Simulation summary

crystal	symmetry	system	theory	remark	result	experiment
InP(110) (F-43m) deposited on Cs2PbCl6(110) (Fm-3m)	-	-	r2SCAN+rVV10 with HSE06 band edges	-	barrier height for holes going from InP to Cs2PbCl6 2.14 eV; barrier height for electrons going from Cs2PbCl6 to InP 1.10 eV	-
interface of In0.8125Ga0.1875As0.5P0.5 with In0.6875Ga0.3125As0.5P0.5 grown on InP(001)	-	-	HSE06+SOC	-	barrier height for electrons going from In0.8125Ga0.1875As0.5P0.5 to In0.6875Ga0.3125As0.5P0.5 0.0185 eV; barrier height for holes going from In0.8125Ga0.1875As0.5P0.5 to In0.6875Ga0.3125As0.5P0.5 -0.0114 eV; calculated energy gap of In0.8125Ga0.1875As0.5P0.5 0.938 eV; calculated energy gap of In0.6875Ga0.3125As0.5P0.5 0.945 eV	-
triclinic intermetallic Li2Cu3	P-1, No. 2	(1 0 1) facet	r2SCAN meta-GGA	-	surface formation energy 0.89 J/m²	-
TiAl3(101) (I4/mmm) grown on Sb2TeSe2(0001) (R3m)	-	-	r2SCAN+rVV10	-	shortest interfacial contact distance 2.55 Å	-
Ru(11-20)/monolayer BiOBr contact	-	-	r2SCAN+rVV10	-	unrelaxed W_sep 0.816 J/m²; monolayer–substrate separation 2.35 Å; work function Φ of the contact 4.43 eV; vacuum-level shift ΔE_vac upon sheet adsorption -0.0784 eV	-
vertical PbI2/WSi2N4 heterostructure of monolayers	-	-	r2SCAN+rVV10	-	interlayer binding energy per unit area 13.2 meV/Å²; interlayer distance d 3.52 Å; interfacial dipole step ΔV 0.0558 eV	-
ZrRu(110) (Pm-3m)/GaBO3(10-11) (R-3c) contact	-	-	r2SCAN+rVV10 with HSE06 band edges	this method failed a lab check: a barrier's change between two metals on one substrate	ΦBn 1.76 eV; ΦBp 4.55 eV	-
interface of Ge with Si0.28125Ge0.71875 grown on Si0.03Ge0.97(001)	-	-	HSE06+SOC	-	barrier height for electrons going from Ge to Si0.28125Ge0.71875 -0.108 eV; barrier height for holes going from Ge to Si0.28125Ge0.71875 0.185 eV; calculated energy gap of Ge 0.715 eV; calculated energy gap of Si0.28125Ge0.71875 0.791 eV	-
Fm-3m Pt(100) on P-3m1 Sm2O2S(01-11)	-	-	r2SCAN+rVV10 with HSE06 band edges	this method failed a lab check: a barrier's change between two metals on one substrate; 4f levels left out	ΦBn 2.00 eV; ΦBp 1.93 eV	-
Ru7B3(10-10) (P63mc) grown on ScTaO4(010) (P2/c)	-	-	r2SCAN+rVV10	this method failed a lab check: work of separation	interfacial work of separation 1.39 J/m²	-
SiO2(100) (P41212) deposited on HfO2(110) (Fm-3m)	-	-	r2SCAN+rVV10 with HSE06 band edges	-	barrier height for holes going from SiO2 to HfO2 -0.518 eV; barrier height for electrons going from HfO2 to SiO2 1.61 eV	-
TiN/Ge(001) stack	-	-	r2SCAN with HSE06 band edges	this method failed a lab check: a barrier's change between two nitrides or other such compounds on Si or Ge	ΦBn 0.786 eV; ΦBp -0.133 eV	TiN on Ge: Schottky barrier for electrons = 0.18 eV (n-type, sputtered, annealed at 350 C, 1 nm Ti-Ge-N interlayer), Schottky barrier for holes = 0.5 eV (p-type, sputtered, annealed at 350 C, 1 nm Ti-Ge-N interlayer)